With r2SCAN, from the optical spectrum, we obtain for Sr3La2O5 [#139] a ħω_p (Drude) of 2.91 eV.

With r2SCAN+D4, we obtain for Al4V2O11 [P321] a volume per atom of 10.9 Å³ per atom.

Calculations on Sr7Ge5N4 [P21/m] with r2SCAN+rVV10 yield a degree of current spin polarization (negative when minority-spin dominated) of 0.00 %, a r.m.s. velocity on the Fermi surface of 4.55 10⁵ m/s, a minimum directional plasma frequency of 0.29 eV, a ρλ figure of merit of 56.5 10⁻¹⁶ Ω m², a ρλ figure of merit along the optimum axis of 19.5 10⁻¹⁶ Ω m² and a maximum plasma energy ħω_p of 3.58 eV.

Calculations on TaSe2 [#166] with optB86b-vdW (remark: with spin-orbit coupling) yield an energy above the lowest-energy combination of other phases of 55 meV per atom.